Simulation summary

| compound | symmetry | method | remark | result | experiment |
|---|---|---|---|---|---|
| CsAl(NH2)4 | P4/n | r2SCAN+rVV10 | - | largest phonon frequency in the Brillouin zone 3562 cm^-1; arithmetic mean of the phonon frequencies 1103 cm^-1; Debye temperature from the mean phonon frequency 2116 K; maximum phonon gap 1844 cm^-1; ZPE 205.1 meV/atom; constant-volume specific heat capacity at 298 K 0.798 J/g·K | - |
| Sr4BiO6 | R-3c | DFT-r2SCAN | may be too low, without LO-TO splitting | largest phonon frequency in the Brillouin zone 519 cm^-1 | - |
| As$_{4}$Ga$_{2}$Sr$_{3}$ | C2/c | r2SCAN+rVV10 | - | largest phonon frequency in the Brillouin zone 256 cm^-1; highest Γ-point LO phonon wavenumber 256 cm^-1; arithmetic mean of the phonon frequencies 138 cm^-1; Debye temperature from the mean phonon frequency 264 K; maximum phonon gap 0 cm^-1; ZPE 25.6 meV/atom | - |
| Sr2LaSbO6 | P21/c | DFT-r2SCAN | - | largest phonon frequency in the Brillouin zone 699 cm^-1; arithmetic mean of the phonon frequencies 293 cm^-1; Debye temperature from the mean phonon frequency 562 K; maximum phonon gap 65 cm^-1; ZPE 54.5 meV/atom; constant-volume specific heat capacity at 298 K 0.386 J/g·K | - |
| Mg$_{2}$O$_{4}$Si | P$\bar{3}$m1 | DFT-r2SCAN | - | largest phonon frequency in the Brillouin zone 1085 cm^-1; highest Γ-point LO phonon wavenumber 1085 cm^-1; arithmetic mean of the phonon frequencies 468 cm^-1; Debye temperature from the mean phonon frequency 898 K; maximum phonon gap 143 cm^-1; ZPE 87.1 meV/atom | Mg2O4Si (forsterite, Pnma): Debye temperature 768 K (calorimetric, low-temperature heat capacity) |
| Mg3CdS4 | P-43m | DFT-r2SCAN | - | largest phonon frequency in the Brillouin zone 412 cm^-1; highest Γ-point LO phonon wavenumber 412 cm^-1; arithmetic mean of the phonon frequencies 230 cm^-1; Debye temperature from the mean phonon frequency 441 K; maximum phonon gap 18 cm^-1; ZPE 42.8 meV/atom | - |
| lambda-BNdO$_{3}$ | - | DFT-r2SCAN | - | largest phonon frequency in the Brillouin zone 1412 cm^-1; highest Γ-point LO phonon wavenumber 1412 cm^-1; arithmetic mean of the phonon frequencies 498 cm^-1; Debye temperature from the mean phonon frequency 955 K; maximum phonon gap 293 cm^-1; ZPE 92.6 meV/atom | - |
| Cd$_{2}$ClP$_{3}$ | C2/c | DFT-r2SCAN | - | largest phonon frequency in the Brillouin zone 470 cm^-1; arithmetic mean of the phonon frequencies 208 cm^-1; Debye temperature from the mean phonon frequency 400 K; maximum phonon gap 77 cm^-1; ZPE 38.8 meV/atom; constant-volume specific heat capacity at 298 K 0.379 J/g·K | - |
| GaO$_{4}$ScZn | R3m | DFT-r2SCAN | - | largest phonon frequency in the Brillouin zone 704 cm^-1; highest Γ-point LO phonon wavenumber 696 cm^-1; arithmetic mean of the phonon frequencies 360 cm^-1; Debye temperature from the mean phonon frequency 690 K; maximum phonon gap 0 cm^-1; ZPE 66.9 meV/atom | - |
| C$_{2}$CdO$_{6}$Rb$_{2}$ | R$\bar{3}$m | DFT-r2SCAN | - | largest phonon frequency in the Brillouin zone 1528 cm^-1; highest Γ-point LO phonon wavenumber 1528 cm^-1; arithmetic mean of the phonon frequencies 463 cm^-1; Debye temperature from the mean phonon frequency 889 K; maximum phonon gap 370 cm^-1; ZPE 86.2 meV/atom | - |
| Na2Fe(SO4)F3 | P21/m | r2SCAN+U | - | largest phonon frequency in the Brillouin zone 1271 cm^-1; highest Γ-point LO phonon wavenumber 1264 cm^-1; arithmetic mean of the phonon frequencies 378 cm^-1; Debye temperature from the mean phonon frequency 725 K; maximum phonon gap 309 cm^-1; ZPE 70.3 meV/atom | - |
| B$_{2}$O$_{4}$V | C2/c | r2SCAN+U | - | largest phonon frequency in the Brillouin zone 1216 cm^-1; highest Γ-point LO phonon wavenumber 1200 cm^-1; arithmetic mean of the phonon frequencies 619 cm^-1; Debye temperature from the mean phonon frequency 1188 K; maximum phonon gap 0 cm^-1; ZPE 115.2 meV/atom | - |
| BiO$_{6}$ScZn$_{2}$ | R3 | DFT-r2SCAN | - | largest phonon frequency in the Brillouin zone 654 cm^-1; highest Γ-point LO phonon wavenumber 653 cm^-1; arithmetic mean of the phonon frequencies 323 cm^-1; Debye temperature from the mean phonon frequency 620 K; maximum phonon gap 41 cm^-1; ZPE 60.1 meV/atom | - |
| Bi$_{2}$Ge$_{2}$Te$_{5}$ | R3m | r2SCAN+rVV10 | - | largest phonon frequency in the Brillouin zone 183 cm^-1; arithmetic mean of the phonon frequencies 93 cm^-1; Debye temperature from the mean phonon frequency 179 K; maximum phonon gap 0 cm^-1; ZPE 17.3 meV/atom; constant-volume specific heat capacity at 298 K 0.183 J/g·K | - |
| Cu2GaAlSe4 | I-4 | DFT-r2SCAN | - | largest phonon frequency in the Brillouin zone 366 cm^-1; highest Γ-point LO phonon wavenumber 366 cm^-1; arithmetic mean of the phonon frequencies 171 cm^-1; Debye temperature from the mean phonon frequency 328 K; maximum phonon gap 85 cm^-1; ZPE 31.8 meV/atom | - |
| Ga$_{4}$In$_{3}$Sr$_{11}$ | Fm$\bar{3}$m | DFT-r2SCAN | - | largest phonon frequency in the Brillouin zone 198 cm^-1; arithmetic mean of the phonon frequencies 89 cm^-1; Debye temperature from the mean phonon frequency 171 K; maximum phonon gap 46 cm^-1; ZPE 16.6 meV/atom; constant-volume specific heat capacity at 298 K 0.278 J/g·K | - |